Simulation summary

tetragonal Ru4LaCaSi4 (P4/mmm, #123) by r2SCAN -> B0 125 GPa
trigonal Fe3TiSi2 (P-3m1, #164) by r2SCAN -> B0 257 GPa
triclinic Ir2Ba7O13 (P-1, #2) by r2SCAN -> B0 78 GPa
monoclinic sodium tetratitanate (C2/m, #12) by r2SCAN -> B0 114 GPa